DFT results

Task: estimate the DFT-PBEsol result for SrCa2TeSe2 in Cm (remark: doubtful: it relaxed to a cell whose proportions differ from the given one's by over 8%).
Answer: bulk modulus 45 GPa